Simulation summary

At the r²SCAN on r²SCAN+rVV10 geometries level, a surface Hf atom (bonded to 4 F and 4 O; 2.3 Å below the adsorbate-free surface's top heavy atom) beside intact adsorbed N2H4 on fluorinated monoclinic HfO2(-111) surface (18.3 F/nm²) (coverage 0.76 per nm²) (remark: the surface is metastable, as it has a lower form; a bond of the surface opens) shows an initial-state Bader charge of Hf (no core hole) of 2.73 e and an atoms-in-molecules (AIM) charge on Hf with the core vacancy present and its charge counted of 2.91 e.
According to ωB97X-D3(BJ), gaseous Rh(CH3S)(CO)2 has a molecular dipole moment of 2.48 D.